Simulation summary

Formula; Symmetry; Functional; Result
Ti4MgCd; Cmmm, No. 65; DFT (r2SCAN); "highest zone-centre vibration of the computed cell 310.0 cm⁻¹; energy of mixing from Ti2Mg and Ti2Cd in the I4/mmm structure -27.11 meV/atom"
ScAu; P4/nmm, No. 129; MACE-MPA-0 (machine-learned potential); highest zone-centre vibration of the computed cell 180.2 cm⁻¹
TiZrS4; Cm, No. 8; rVV10; highest zone-centre vibration of the computed cell 348.5 cm⁻¹
Ge2PtSe5S; Cm, No. 8; rVV10; "highest zone-centre vibration of the computed cell 288.0 cm⁻¹; energy of mixing from Ge2PtS6 and Ge2PtSe6 in the C2/m structure 10.76 meV/atom"